When amorphous Si0.7Ca0.3O1.7 on GaN is calculated with r2SCAN with hybrid band edges (remark: a learned potential made the glass), the hole barrier is 2.02 eV.
We ran r2SCAN+rVV10 on the Zn (10-10)/1L-SnO contact and found that its change of vacuum level on adding the sheet is -0.394 eV.
We ran r2SCAN+rVV10 with HSE06 band edges on the Al (111)/1L-antimonene contact (remark: this method failed a lab check: a barrier's change between two contacts, against spectra) and found that its electron barrier is 0.642 eV and its hole barrier is 0.827 eV.
We ran r2SCAN+rVV10 on Fm-3m BaO(100) on I41/a BaMoO4(112), fit 2 and found that its work of separation is 0.631 J/m², its shortest distance across is 2.51 Å and its interface dipole is -1.13 eV.
When F-43m NiMnSb(100) on Fm-3m MgO(100) is calculated with r2SCAN+rVV10 with HSE06 band edges (remark: this method failed a lab check: a barrier's change between two metals on one substrate), the electron barrier is 3.06 eV and the hole barrier is 3.63 eV.
When the RbIO$_3$ (11-20)/CuGaS$_2$ (110) interface, coincidence cell 2 is calculated with r2SCAN+rVV10, the work of separation is 0.562 J/m², the shortest distance across is 1.95 Å and the interface dipole is -0.985 eV.
We ran r2SCAN+rVV10 on the Ag (001)–ZnF$_2$ (110) (rutile type) interface (remark: this method failed a lab check: a work of adhesion's change between two substrates) and found that its work of separation is 0.610 J/m², its work of adhesion (at most twice the metal's surface energy) is 0.614 J/m² and its contact angle is 122 degrees.
We ran r2SCAN+rVV10 on Sr$_3$As$_2$O$_8$ (R-3m) and found that its density is 5.04 g/cm³, its energy above competing phases is -174 meV/atom and its cohesive energy is 5.26 eV/atom.
When the interface of In$_{0.5625}$Ga$_{0.4375}$P with InP, strained to InP (001) is calculated with HSE06 with spin–orbit coupling, the electron barrier from the first layer into the second is -0.159 eV, the hole barrier from the first layer into the second is 0.183 eV, the computed first layer's gap is 1.36 eV and the computed second layer's gap is 1.38 eV.
We ran r2SCAN+rVV10 with HSE06 band edges on Cmcm ScSi(001) on Fm-3m CaF2(111), fit 3 (remark: this method failed a lab check: a barrier's change between two metals on one substrate) and found that its electron barrier is 2.33 eV and its hole barrier is 7.16 eV.
When R-3c Zr3O(0001) on R-3m MgAl2Se4(0001) is calculated with r2SCAN+rVV10 with HSE06 band edges (remark: this method failed a lab check: a barrier's change between two metals on one substrate), the electron barrier is 0.173 eV and the hole barrier is 1.79 eV.
When Ga$_2$AsP (100) [zincblende (110)] deposited on AgScO$_2$ (01-12) is calculated with r2SCAN+rVV10 with HSE06 band edges, the valence offset (film less substrate) is 1.97 eV and the conduction offset (film less substrate) is 0.207 eV.